| crystal | symmetry | system | theory | remark | result | measured |
|---|---|---|---|---|---|---|
| (110) AgCo surface | P4/nmm, tetragonal | slab thickness = 7.7 Å | DFT (PBE) | doubtful: it includes the strain energy of another functional's geometry | surface energy 1.3 J/m2 | - |
| half-Heusler BiPtLa | F-43m, cubic | neutral interstitial B, 24-atom supercell, elemental reference states | r2SCAN meta-GGA | - | E_form 3.4 eV | - |
| GaBa3N3 | - | (0001) slab, roughly 8 angstroms thick, using the ordered phase's crystallographic axes, outermost gallium atoms replaced by scandium | DFT (PBEsol) | - | nearest-neighbor distance averaged over all atoms 2.291 angstrom; distance between the outermost atomic planes 6.657 angstrom; separation between a replacement atom and the closest atom in the rest of the thin film 2.045 angstrom | - |
| GaTlGe2Te2 | R3m, rhombohedral | atomically thin sheet, 1 monolayer | PET-MAD-S 1.6+D3(BJ) (machine-learned potential) | - | cleavage energy 0.3 J/m2 | - |
| C15 YIr2 | Fd-3m | Ni substituting for Ir, 1 in 16 | DFT (PBE) | - | density of electronic states g(E) within roughly 0.4 eV on either side of the Fermi level 0.699 states/eV per atom | - |
| CrOCl | - | atomically thin sheet | HSE06 hybrid DFT | - | E_vac − E_CBM 4.0 eV | - |
| (100) Hf3C2N surface | C2/m, monoclinic | slab thickness = 20.5 Å | r2SCAN+rVV10 | doubtful: it includes the strain energy of another functional's geometry | surface energy 2.0 J/m2 | - |
| Cd5S4Se | R3m, rhombohedral | neutral interstitial S, 30-atom supercell, elemental reference states | AM05 | doubtful: it includes the strain energy of another functional's geometry | E_form 1.5 eV | - |
| orthorhombic As | - | atomically thin sheet, thickness of 2 layers | PBE+D3(BJ) | - | cleavage energy 0.7 J/m2 | - |
| (110) CdTe surface | - | slab thickness = 9.2 Å | revPBE+D3 | - | IP 5.2 eV | ionisation energy = 5.79 eV (single crystal, (110) face, 1x1 surface) |
| MoWTe4 | P-6m2, hexagonal | neutral W-on-Mo antisite defect, 24 atoms per supercell | rev-vdW-DF2 | - | calculated largest gap near EF 0.754 eV; calculated E_LUMO − E_HOMO 0.754 eV | - |
| (001) CaC2 surface | I4/mmm, tetragonal | slab thickness = 12.7 Å | HSE06 hybrid DFT | - | IP 7.0 eV | - |
| (100) AlGa4P5 surface | Imm2, orthorhombic | slab thickness = 3.9 Å | DFT (PBE) | - | calculated min. direct gap 1.998 eV | - |
| (0001) 4H-Ge surface | - | film thickness: 20.0 Å, termination: H | DFT (PBEsol) | - | IP 4.2 eV | - |
| TiNb2MoN4 | P2/m | neutral Nb-on-Ti antisite, 32-atom cell, from the pure elements | DFT (PBEsol) | - | E_form 0.9 eV | - |
| (100) Ni2LaP2 surface | I4/mmm, tetragonal | slab thickness = 7.9 Å | r2SCAN+rVV10 | doubtful: it includes the strain energy of another functional's geometry | surface energy 1.5 J/m2 | - |
| (110) chalcopyrite-type NaPN2 surface | - | slab thickness = 7.0 Å | DFT (PBEsol) | - | IP 5.2 eV | - |
| Zn5MgO6 | C2, monoclinic | - | MACE-MPA-0 (machine-learned potential) | - | mean atomic volume 12 Å^3/atom | - |
| W3Mo4 | C2/m | (110) surface, 8.6 Å film | optB88-vdW | - | WF 4.6 eV | - |
| SiGe3 | P-4m2, tetragonal | - | PET-OMAD-S (machine-learned potential) | - | G_Hill 42.74 GPa; polycrystalline Young's modulus (Hill) 106.5 GPa; enthalpy of mixing ΔH_mix with respect to pure Fd-3m silicon and Fd-3m germanium 9.110 meV/atom; Poisson's ratio νH in the Hill approximation 0.246; longitudinal wave speed cL in a polycrystal 5.227 km/s; polycrystalline transverse sound velocity 3.032 km/s | - |
| Ge2BiSbSe5 | Cm, monoclinic | - | DFT (PBEsol) | - | volumetric mass density 6.215 g/cm3; nearest-neighbor distance averaged over all atoms 2.667 angstrom; lattice parameter along the a axis 12.75 angstrom; unit-cell edge length b 5.686 angstrom; c lattice constant 9.003 angstrom; interaxial angle β in the conventional cell 134.5 ° | - |
| (001) BiPb surface | Fm-3m, cubic | slab thickness = 16.0 Å | WC | - | density of electronic states g(E) within roughly 0.2 eV on either side of the Fermi level 0.737 states/eV per atom | - |
| (010) TiHfSi2 surface | P21/m, monoclinic | slab thickness = 3.7 Å | WC | - | density of electronic states g(E) within roughly 0.2 eV on either side of the Fermi level 0.747 states/eV per atom | - |
| Pd | Fm-3m | (001) surface, 11.7 Å film | r2SCAN meta-GGA | - | nearest-neighbor distance averaged over all atoms 2.751 angstrom; separation of the film's two opposite outermost atomic planes 9.705 angstrom; smallest interatomic separation 2.747 angstrom | - |
| GaInS2 | R3m, rhombohedral | - | PBE+D3(BJ) | - | formation enthalpy -0.6 eV atom⁻¹ | - |
| (10-10) AlN surface | - | slab thickness = 16.2 Å | MEAM (force field) | - | surface energy 1.6 J/m2 | - |
| (11-20) AlGaN2 surface | P3m1, trigonal | slab thickness = 9.5 Å | DFT (PBE) | - | surface energy 1.9 J/m2 | - |
| O3-RhNaO2 | R-3m, rhombohedral | neutral Rh-on-Na antisite defect, biaxial ε∥ = -3% on (0001), 28 atoms/cell | DFT (PBEsol) | - | total spin magnetic moment of the cell 2 Bohr magnetons; maximum local spin moment 1.386 Bohr magnetons | - |
| In5P4As | R3m | (11-20) surface, 8.5 Å film | DFT (PBE) | - | surface energy 0.5 J/m2 | - |
| Al4BSb2As3 | Imm2, orthorhombic | - | DFT (PBEsol) | - | average distance between each As atom and its closest neighbour 2.397 angstrom | - |
| BiSbSeTe2 | - | As substitutional on Te (site 2 of 4) in a sheet, 1 of 8 replaced | DFT (PBE) | - | calculated largest gap near EF 0.490 eV; calculated E_LUMO − E_HOMO 0.000 eV | - |
| Al9NbTaTi | Fmm2, orthorhombic | neutral Al vacancy (next to 8 Al, 1 Nb, 2 Ta and 1 Ti), 36 atoms per supercell | DFT (PBE) | - | density of electronic states g(E) within roughly 0.4 eV on either side of the Fermi level 0.382 states/eV per atom | - |